First-principles data

* Li₆Ir₂O₇ in P1̄, #2: r2SCAN shifted to the HSE06 gap refractive index at 589 nm (at 28° from b) 1.89, refractive index at 589 nm (at 45° from a) 2.15, refractive index at 589 nm (at 46° from a) 2.67
* Mg2Am3Sb3O14 in R-3m: DFT (r2SCAN) magnetisation 0.76 T
* Nb₂W₃Mo₂ in R3̄m, #166: DFT (r2SCAN) interband ε2 (3 eV) 23, interband ε2 (5 eV) 25
* RbMgInAs₂ in C2/m, #12: r2SCAN + spin-orbit coupling valence spin splitting 0.00 meV, valence spin splitting coefficient α 0.00 eV Å, conduction spin splitting 0.00 meV, conduction spin splitting coefficient α 0.00 eV Å
* PtCu₂Au₂ in Cmmm, #65: DFT (r2SCAN) mean Bader charge (Pt) -0.45 e, mean Bader charge (Cu) 0.40 e, mean Bader charge (Au) -0.17 e
* Cu₂AuPS₄ in I4̄2m, #121: DFT (r2SCAN) mean electron mass 0.22 electron masses
* Ba₃Au₄ in Immm, #71: DFT (r2SCAN) nearest neighbours (Au–Au) 2.79 Å, nearest neighbours (Ba–Au) 3.32 Å
* Mn₄AlGe in Pmc2₁, #26: DFT (r2SCAN) mean Bader basin volume (Mn) 13.6 Å³, mean Bader basin volume (Al) 11.6 Å³, mean Bader basin volume (Ge) 18.9 Å³
* Mg₅Ga₃ in I4/mcm, #140: DFT (r2SCAN) nearest neighbours (Ga–Ga) 2.52 Å, nearest neighbours (Mg–Ga) 2.74 Å
* V₅GaB₂ in I4/mcm, #140: DFT (r2SCAN) reflectance (450 nm) 52 %, reflectance (550 nm) 51 %, reflectance (633 nm) 53 %, reflectance (650 nm) 53 %
* CrGeON in P4/nmm: hybrid DFT (HSE06) theoretical band gap 0.0 eV
* Ca₄EuO(BO₃)₃ in Cm, #8: DFT (r2SCAN) elastic constant (C11) 168 GPa, elastic constant (C12) 67.6 GPa, elastic constant (C13) 83.0 GPa, elastic constant (C22) 171 GPa, elastic constant (C23) 67.6 GPa, elastic constant (C33) 166 GPa
* GeS in Cmcm, #63: r2SCAN+rVV10 quadrupole coupling size (S) 0.164 MHz, highest NQR line (S) 0.088 MHz
* CrMn₆B₂ in Immm, #71: DFT (r2SCAN) nearest neighbours (B–B) 1.81 Å, nearest neighbours (Mn–B) 2.18 Å, nearest neighbours (Cr–B) 2.39 Å, nearest neighbours (Cr–Mn) 2.45 Å
* Ca5MgIn6 in Immm: DFT (r2SCAN) bulk modulus 39 GPa
* CuPdRhSe₄ in Imma, #74: DFT (r2SCAN) nearest neighbours (Cu–Se) 2.41 Å, nearest neighbours (Rh–Se) 2.48 Å, nearest neighbours (Pd–Se) 2.52 Å
* Tl₃Ac₂ScSe₆ in C2/m, #12: r2SCAN+rVV10 nearest neighbours (Sc–Se) 2.76 Å, nearest neighbours (Ac–Se) 3.08 Å, nearest neighbours (Tl–Se) 3.24 Å
* Ni2Pt8Ge in C2/m: DFT (r2SCAN) electrons per atom (filled shells, Ni 3d) 8.6, band centre from the Fermi level (filled shells, Ni 3d) -2.32 eV, electrons per atom (filled shells, Pt 5d) 9.0, band centre from the Fermi level (filled shells, Pt 5d) -3.50 eV, electrons per atom (filled shells, Ge 4s) 1.5, band centre from the Fermi level (filled shells, Ge 4s) -9.66 eV
* Sr₂Zn₃In₄Ga in P4̄m2, #115: DFT (r2SCAN) quadrupole coupling size (Ga) 18.3 MHz, highest NQR line (Ga) 9.13 MHz
* chalcopyrite MgGeSb₂: r2SCAN+rVV10 bulk over shear modulus 2.27, longitudinal sound speed 4.02 km/s, transverse sound speed 2.12 km/s, mean sound speed 2.37 km/s, Debye temperature 224 K, minimum lattice thermal conductivity 0.47 W/(m K)
* UTeCl₉ in P1̄, #2: r2SCAN+rVV10 mean Bader basin volume (U) 17.3 Å³, mean Bader basin volume (Te) 18.8 Å³, mean Bader basin volume (Cl) 31.5 Å³
* Tl3BeF5 in I4/mcm: r2SCAN shifted to the HSE06 gap onset of direct absorption at 1 per μm 4.82 eV, theoretical onset above band gap 0.28 eV, onset of direct absorption at 10 per μm 5.00 eV, direct absorption at 589 nm 0.00 per μm, efficiency of an ideal solar cell 0.5 μm thick by direct absorption 0.0 %
* Sc8CoPt2 in C2/m: DFT (r2SCAN) electrons per atom (filled shells, Sc 3d) 1.9, band centre from the Fermi level (filled shells, Sc 3d) -1.46 eV, electrons per atom (filled shells, Co 3d) 7.9, band centre from the Fermi level (filled shells, Co 3d) -1.96 eV, electrons per atom (filled shells, Pt 5d) 8.9, band centre from the Fermi level (filled shells, Pt 5d) -3.75 eV
* yellow-phase RbSnI₃ in Pnma, #62: r2SCAN+rVV10 theoretical band gap 2.2 eV